{"compound": "Al4Mg8Sr", "space_group": "No. 139", "method": "r2SCAN", "ε1 at 633 nm": -25, "imaginary part of the relative permittivity at 633 nm": 22}
{"compound": "GeNaO5Ta", "space_group": "No. 15", "method": "r2SCAN", "absolute value of the nuclear quadrupole coupling constant of germanium [MHz]": 9.05, "highest nuclear quadrupole resonance frequency of germanium [MHz]": 1.43, "electric field gradient (EFG) Vzz at tantalum nuclei [×10²¹ V/m²]": -19.3, "Ta quadrupolar asymmetry parameter ηQ": 0.60, "absolute value of the nuclear quadrupole coupling constant of tantalum [MHz]": 1480, "highest nuclear quadrupole resonance frequency of tantalum [MHz]": 305}
{"compound": "AsBi2Y3", "space_group": "No. 164", "method": "r2SCAN+rVV10", "mean energy of the filled arsenic 4s states measured from the Fermi level [eV]": -10.78, "As 4p electron count per atom (filled states)": 4.0, "mean energy of the filled arsenic 4p states measured from the Fermi level [eV]": -2.77}
{"compound": "Ba2CaIn3Pd4", "space_group": "No. 115", "method": "r2SCAN", "spectral extent of optical hyperbolicity [eV]": 0.00, "avg. Im ε_inter for λ from 800 to 2500 nm": 32}
{"compound": "Rb2PbZn2S4", "space_group": "C2/m", "method": "r2SCAN+rVV10", "me* [mₑ]": 0.51}
{"compound": "Mo3RhB3", "space_group": "Cmcm", "method": "r2SCAN", "elastic stiffness C11 [GPa]": 515, "elastic stiffness C12 [GPa]": 231, "elastic stiffness C13 [GPa]": 224, "elastic stiffness C22 [GPa]": 500, "elastic stiffness C23 [GPa]": 198, "elastic stiffness C33 [GPa]": 503}
{"compound": "Ni2TiZn3", "space_group": "No. 227", "method": "r2SCAN", "elastic stiffness C11 [GPa]": 186, "elastic stiffness C12 [GPa]": 98.8, "elastic stiffness C44 [GPa]": 48.9}
{"compound": "CoSc2Sn2", "space_group": "No. 12", "method": "r2SCAN", "maximum spin moment within an atomic sphere [Bohr magnetons]": 0.94}